First-principles data

Within RPBE//r2SCAN+rVV10, the etch step (*O)SiF(CH3)2 + HF(g) → *OH + SiF2(CH3)2(g) (HF breaking the last Si-O back bond) on SiO2(101) surface in the α-cristobalite phase with a silanol number of 4.9 OH/nm² (single silanols) (1.63 nm² cell) (remark: r2SCAN+rVV10 missed its lab check on barriers) is found to have an activation barrier (from the adsorbed state) of 1.15 eV, a transition-state energy (relative to the separated reactants) of 0.93 eV and a reverse barrier (from the adsorbed products) of 1.21 eV.